DFT results

* aqueous species Bi(C3H4N2)2(H2O)6³⁺, distorted dodecahedral, singlet, ligand bound by 2 ring N, protonated at ring N ×2; ligand, in any protonation state: pyrazole: B3LYP-D4/C-PCM with no outer waters shortest bond length from Bi to the ligand's ring N 2.394 Å, longest bond length from Bi to the ligand's ring N 2.400 Å, shortest bond length from Bi to water 2.499 Å, longest bond length from Bi to water 2.687 Å